Computed values

| compound | case | method | remark | result |
|---|---|---|---|---|
| sodium- and aluminum-codoped wurtzite ZnO, with 25% and 25% of cation sites occupied, respectively | relaxed lattice parameters and positions (zero stress), one Zn$_{24}$Na$_{12}$Al$_{12}$O$_{48}$ SQS, no configurational averaging | r²SCAN | not checked against measurements | unit-cell parameter a 3.279 angstrom; c 5.176 angstrom |
| rock salt GaN with Li on 12.5% of the cation sites and Zr on 25% of the cation sites | stress-free, one quasi-random Ga30Zr12Li6N48 cell | r²SCAN+rVV10 | not checked against measurements | unit-cell parameter a 4.404 angstrom |
| Cd-alloyed rock-salt MgO containing 4 Cd in place of Mg per 16 formula units | SQS, no configurational averaging, zero stress, space group: P1, pseudocubic axes: a ≤ b ≤ c | LDA | not checked against measurements | cell parameter a 4.307 angstrom; lattice parameter b 4.307 angstrom; lattice constant c 4.315 angstrom; volume per formula unit 20.01 Å³; max. cell-angle deviation from 90° 0.4 ° |
| Ruddlesden-Popper Ba3Hf2O7 | (001) film at -2% biaxial strain, space group Ccce, the ideal Ruddlesden-Popper cell's axes a ≤ b | PBEsol | not checked against measurements | cell parameter a 4.073 angstrom; lattice parameter b 4.073 angstrom; lattice constant c 21.984 angstrom; volume per formula unit 182.37 Å³; mean metal–anion–metal bridging angle between octahedra 171.5 ° |
| GaN with dual cation substitution by Mg (8.33%) and Zr (8.33%) in the layered-hexagonal (h-BN-type) phase, layers held planar | epitaxially strained to the (0001) plane of the wurtzite phase at 0% biaxial strain, single Ga$_{40}$Mg$_4$Zr$_4$N$_{48}$ SQS | LDA | not checked against measurements | unit-cell parameter a 3.207 angstrom; c 4.923 angstrom |
| rock salt AlN with Be on 16.7% of the cation sites and Ti on 16.7% of the cation sites | stress-free, one quasi-random Al32Be8Ti8N48 cell | r²SCAN+rVV10 | not checked against measurements | unit-cell parameter a 4.059 angstrom |
| anatase TiO$_2$ supercell of 16 formula units with 1 Zn and 2 Ta substituting for Ti | minimum-energy configuration among those examined, no residual stress, sp. gr. P$\bar{4}$m2, anatase parent-cell axes (a ≤ b) | LDA | not checked against measurements | cell parameter a 3.753 angstrom; lattice parameter b 3.753 angstrom; lattice constant c 9.631 angstrom; volume per formula unit 33.92 Å³ |
| rock salt AlN with B on 4.17% of the cation sites and La on 4.17% of the cation sites | stress-free, one quasi-random Al44B2La2N48 cell | r²SCAN | not checked against measurements | unit-cell parameter a 4.133 angstrom |
| polar orthorhombic (Pca21) Hf0.5Zr0.5O2 with C on 3.12% of the anion sites and compensating vacancies on 3.12% of the O sites | stress-free, one quasi-random Hf16Zr16C2O60 cell | r²SCAN | not checked against measurements | unit-cell parameter a 5.241 angstrom; lattice constant b 5.076 angstrom; c 5.100 angstrom |
| polar o-ZrO$_2$ co-doped with cation-site Sc (6.25%) and anion-site Cl (3.12%) | relaxed lattice parameters and positions (zero stress), one Zr$_{30}$Sc$_2$O$_{62}$Cl$_2$ SQS, no configurational averaging | HSE06 | not checked against measurements | unit-cell parameter a 5.296 angstrom; lattice constant b 5.084 angstrom; c 5.111 angstrom |
| polar orthorhombic (Pca21) HfO2 with N on 3.12% of the anion sites and compensating vacancies on 1.56% of the O sites | (001) film at -2% biaxial strain, Hf32O61N2 cell | LDA | not checked against measurements | unit-cell parameter a 5.075 angstrom; lattice constant b 4.880 angstrom; c 5.088 angstrom |
| Pb-substituted perovskite CaTiO$_3$ (4 Pb on Ca sites per 8 formula units) | single quasirandom supercell, fully relaxed at zero pressure, P42mc phase, pseudocubic lattice parameters a ≤ b ≤ c | LDA | not checked against measurements; functionals give different forms of the perovskite cell; one mode may be slightly unstable | cell parameter a 3.804 angstrom; lattice parameter b 3.804 angstrom; lattice constant c 3.984 angstrom; volume per formula unit 57.64 Å³ |
| 8-formula-unit BaTiO$_3$ perovskite supercell with 1 Ca substituted for Ba and 1 Zr for Ti | single quasirandom supercell, fully relaxed at zero pressure, R3m phase, pseudocubic lattice parameters a ≤ b ≤ c | PBEsol | not checked against measurements | cell parameter a 4.004 angstrom; lattice parameter b 4.004 angstrom; lattice constant c 4.004 angstrom; volume per formula unit 64.21 Å³; mean metal–anion–metal bridging angle between octahedra 172.1 °; max. cell-angle deviation from 90° 0.2 ° |
| Be/Zr co-doped zinc-blende AlN (4.17% Be and 4.17% Zr, as fractions of cation sites) | relaxed lattice parameters and positions (zero stress), one Al$_{44}$Be$_2$Zr$_2$N$_{48}$ SQS, no configurational averaging | PBEsol | not checked against measurements | unit-cell parameter a 4.388 angstrom |
| zinc blende BeO | under no external stress | PBEsol | - | unit-cell parameter a 3.798 angstrom |
| layered hexagonal (held flat) AlN with Zn on 8.33% of the cation sites and Zr on 8.33% of the cation sites | clamped to the wurtzite phase's (0001) plane at -1% biaxial strain, one quasi-random Al40Zn4Zr4N48 cell | r²SCAN | not checked against measurements | unit-cell parameter a 3.137 angstrom; c 4.634 angstrom |